At the r²SCAN level, PuMn2 (R-3m) shows a plasma frequency of 2.75 eV, a rms Fermi velocity of 3.06 ×10⁵ m/s, a resistivity times mean free path of 21.2 ×10⁻¹⁶ Ω m², a lowest plasma frequency of 2.62 eV, a highest plasma frequency of 2.98 eV and a resistivity times mean free path along best axis of 19.7 ×10⁻¹⁶ Ω m².

According to r²SCAN, Pm₄N₂S₃ (C2/m) has an electron mass (along b) of 0.46 m_e, an electron mass (at 8° from a) of 2.1 m_e and an electron mass (at 8° from the normal to the ab plane) of 6.4 m_e.